crystal & space group & system & theory & result \\
\hline
Zr$_{3}$NbN$_{4}$ & C2/m & - & r²SCAN & volume 11.7 Å³/atom \\
CdSiO3 & I41/a & - & r²SCAN & bulk modulus 166 GPa \\
InGa$_{2}$Se$_{4}$ & P$\bar{3}$m1 & - & r2SCAN+rVV10 & net magnetic moment 0.00 μB/atom \\
TlNbSe$_{3}$ & P2$_{1}$/c & - & HSE06 & calculated band gap 0.67 eV \\
YSc$_{3}$B$_{8}$ & P6/mmm & spin-orbit: if heavy & r²SCAN & phonon-limited resistivity at 300 K along the best direction in r2SCAN, with any correction for spin-orbit coupling 10.06 μΩ cm; ratio of the highest to the lowest resistivity by direction in r2SCAN, with any correction for spin-orbit coupling 1.30; phonon-limited resistivity at 77 K by Ziman's formula 0.45 μΩ cm; rise of the phonon-limited resistivity with temperature at 300 K in r2SCAN, with any correction for spin-orbit coupling 0.527 % per K; Drude lifetime of the electrons at 300 K in r2SCAN, with any correction for spin-orbit coupling 16.4 fs; plasma energy in r2SCAN, with any correction for spin-orbit coupling 5.23 eV \\
Bi3ScS6 & R-3 & - & r2SCAN+rVV10 & bulk modulus 56 GPa \\
Cs$_{8}$AlO$_{4}$ & I4/mcm & - & r²SCAN & largest atomic moment 0.01 μB; magnetisation 0.01 T; size of the spin polarisation at Fermi level 10 % \\
Mg2Ni4SiO8 & I4/mmm & - & r2SCAN+U & bulk modulus 183 GPa \\
CrTiTaO6 & P42nm & - & r2SCAN+U & shear modulus 114 GPa; Young's modulus 295 GPa \\
KCdP$_{3}$ & P2$_{1}$2$_{1}$2$_{1}$ & - & r²SCAN & formation energy -0.30 eV/atom \\
VO(AsO4) & P4/n & temperature: 300 & Boltzmann equation in PET-MAD, on a structure that the potential relaxed and DFT didn't & share of the lattice thermal conductivity that is tunnelling between modes at 300 K by the Boltzmann equation in a learned potential 3.71 %; share of the heat-carrying phonons' scattering that is by four-phonon collisions at 300 K by the Boltzmann equation in a learned potential 6.5 %; free path beyond which half of the heat is carried at 300 K by the Boltzmann equation in a learned potential 36.5 nm; lattice thermal conductivity along a at 300 K by the Boltzmann equation in a learned potential 10.80 W/(m K); lattice thermal conductivity along b at 300 K by the Boltzmann equation in a learned potential 10.80 W/(m K); lattice thermal conductivity along c at 300 K by the Boltzmann equation in a learned potential 2.99 W/(m K) \\
Na$_{2}$NiO$_{2}$ & Cmc2$_{1}$ & - & r2SCAN+U & shear modulus 32 GPa; Young's modulus 84 GPa \\
CuGa$_{2}$F$_{7}$ & C2/c & - & HSE06 & calculated band gap 2.83 eV \\
Al4SnGeTe2 & I-42m & - & r2SCAN+rVV10 & net magnetic moment 0.00 μB/atom \\
In$_{2}$Se$_{3}$ & Cm & carriers: both & HSE06 with spin-orbit coupling where it matters, at 300 K & density-of-states mass of the electrons in HSE06 0.50 mₑ; density-of-states mass of the holes in HSE06 2.87 mₑ \\
Cu9Sc5Se12 & Pm & - & r2SCAN+rVV10 & bulk modulus 74 GPa \\
ScOs$_{2}$Ga & Fm$\bar{3}$m & - & r²SCAN & bulk modulus 210 GPa \\
Rh$_{3}$Sn$_{2}$Bi & P6/mmm & - & r²SCAN & density 10.49 g/cm³; energy above competing phases 60 meV/atom; cohesive energy 4.52 eV/atom; states at Fermi level 0.42 per eV per atom \\
Fe$_{2}$CrVO$_{6}$ & R3 & - & r2SCAN+U & formation energy -2.06 eV/atom \\
Na$_{6}$AgF$_{12}$ & P$\bar{1}$ & - & r²SCAN & volume 13.5 Å³/atom \\
AgBiTeSe & R3m & temperature: 300, bands: hse06, carriers: holes, doping: 19 & perturbation theory (r2SCAN) & electronic permittivity, as AMSET was given it 23.1 \\
LiZnGa & P63/mmc & (10-12) surface & r²SCAN & surface energy 0.70 J/m2 \\
KAlO2 & Pna21 & (010) surface & r2SCAN+rVV10 & surface energy 1.53 J/m2 \\
antifluorite Rh$_{2}$P & - & - & PBEsol & phonon-limited resistivity at 300 K along the best direction, with spin-orbit coupling 3.97 μΩ cm; ratio of the highest to the lowest resistivity by direction, with spin-orbit coupling 1.00; phonon-limited resistivity at 77 K by Ziman's formula, with spin-orbit coupling 0.51 μΩ cm; rise of the phonon-limited resistivity with temperature at 300 K, with spin-orbit coupling 0.383 % per K; Drude lifetime of the electrons at 300 K, with spin-orbit coupling 27.0 fs; plasma energy in PBEsol, with spin-orbit coupling 6.76 eV \\